With r²SCAN, we obtain for Al2TiO5 [Amm2] a density ρ of 3.70 g/cm^3, a formation energy with respect to competing phases of 38 meV per atom and a cohesive energy of 6.54 eV per atom. As measured, Al2TiO5 (Cmcm) has a density of 3.68 g/cm³.

With r²SCAN, we obtain for Ir5Sn7(211) [I4mm] a surface energy of 1.2 J/m².

With r2SCAN+U+rVV10, we obtain for CuVMoO6(40-1) [C2/m] a surface energy of 0.6 J/m².

Calculations on the (3-2-12) surface of NiSc7S6 [R-3] with r²SCAN (remark: on (3−2−12), N next to Sc, H to Ni and Sc) yield an energy barrier for NH3 dissociation from the molecularly adsorbed state (r²SCAN) of 0.71 eV, a NH3 dissociation TS energy (r2SCAN) of -0.25 eV and a final-state energy for NH3 dissociation onto adjacent sites (r2SCAN) of -1.36 eV.

Calculations on Dy3Pt7Ge4 [C2/m] with r²SCAN yield a density ρ of 14.38 g/cm^3, a formation energy with respect to competing phases of 7 meV per atom and a DOS at the Fermi level of 0.39 per eV per atom.

With HSE, we obtain for Sr2MgO2Cl2 [I4/mmm] a calculated E_gap of 5.3 eV.

Calculations on In3SbS2 [Pmn21] with r2SCAN+rVV10 yield a K0 of 41 GPa.

Calculations on La4O4(O2)3 [C2/m] with r²SCAN yield a largest atom-resolved magnetic moment of 0.38 μB, a magnetization of 0.00 T and an energy change from FM to the most stable non-FM ordering of -2 meV per magnetic atom.

With HSE, we obtain for Hf2TiO6 [P212121] a calculated smallest direct band-gap energy Eg,dir of 5.22 eV, a density ρ of 8.30 g/cm^3 and a formation energy with respect to competing phases of 76 meV per atom.

Calculations on Ag2CdSiSeS3 [Cm] with DD-r2SCANH with spin-orbit coupling yield a calculated E_gap of 2.2 eV.

With r²SCAN, we obtain for Ti3SnO8 [P-4m2] a calculated E_gap of 2.5 eV.

With BEEF-vdW, we obtain for Ag7Hg(AsO4)(SO4)Te2 [P21] (compare: mixture) (remark: relaxed again to a volume 8% larger than its try's) a DFT formation energy E_form (BEEF-vdW) of -0.592 eV per atom, a formation energy uncertainty from the BEEF-vdW ensemble of 0.091 eV per atom, an uncertainty in the energy above the competing-phase mixture of 51 meV per atom and a share of ensemble functionals that energetically favor it over the mixture of competing phases of 8 %.

With r2SCAN+U, we obtain for Na11V4O16 [Pm] (remark: the magnetic order is undecided) a largest atom-resolved magnetic moment of 0.34 μB, a magnetization of 0.02 T, an abs((N_↑ − N_↓)/(N_↑ + N_↓)) at EF of 91 % and an energy change from FM to the most stable non-FM ordering of 1 meV per magnetic atom.

With r2SCAN+rVV10, we obtain for Mg3Cd2Be5Te10 [P1] a magnetic moment per atom of 0.0 μ_B/atom.

With r²SCAN, we obtain for a neutral nitrogen vacancy defect in HfSi2N4 [R-3m] (N-rich) a formation enthalpy of 4.2 eV.

Calculations on Cs3BiO3(110) [P213] with r²SCAN yield an ionisation energy of 3.6 eV.

Calculations on KSnP [P63mc] with r²SCAN yield a volume per atom of 30 Å^3/atom.

Calculations on InGaTe3(10-1) [Cc] with r2SCAN+rVV10 yield a surface energy of 0.5 J/m².

With r²SCAN, we obtain for Hf2W2AlC3 [P63/mmc] a volume per atom of 13 Å^3/atom.

With HSE, we obtain for Ga2Al2O5 [C2/c] a calculated E_gap of 4.7 eV.

With r²SCAN, we obtain for K2Zn2O3 [P21/c] a K0 of 82 GPa.

With GGA-PBEsol, we obtain for Na2Sn2(SO4)3 [I213] (remark: with most of the surface rearranged) an average surface energy of the equilibrium crystal shape of 0.29 J/m², a particle flatness (Wulff model) of 1, an elongation of the crystal's equilibrium form of 1, a Wadell sphericity of the Wulff polyhedron of 0.94 and an energy of formation of a 5 nm nanocrystal of -1.577 eV per atom.

Calculations on Hf9C8O2 [R-3m] with r2SCAN+rVV10 yield a K0 of 229 GPa.

With r²SCAN, we obtain for SrAl2Te2SeS [R3m] a calculated E_gap of 2.2 eV.

Calculations on the (0001) surface of Bi3S4 [R-3m] with r2SCAN+D4 yield a workfunction of 4.8 eV.

Calculations on calcium lanthanum sulphide(211) [I-42d] with r²SCAN yield a surface energy of 0.7 J/m².

Calculations on Fe3GaGe2 [P6/mmm] with r²SCAN yield a volume per atom of 15 Å^3/atom.

With r2SCAN+rVV10, we obtain for Rh4Zn2SnGe [P4/mmm] a volume per atom of 14 Å^3/atom.

With r²SCAN, we obtain for Ta2AlC [R-3m] an E_f of -0.6 eV per atom.

With band alignment in G0W0 (on r2SCAN's bands), we obtain for the (110) surface of LaAsO3 [P21/m] an ionisation energy of the most stable surface (G₀W₀) of 6.75 eV and a one-shot GW electron affinity at the most stable facet of 2.02 eV.

With GGA-PBEsol, we obtain for CoNiGa2Ge(01-11) [P3m1] (no spin) a surface energy of 1.4 J/m².

Calculations on PrTi2Al20 [Fd-3m] with r²SCAN yield an E_f of -0.2 eV per atom.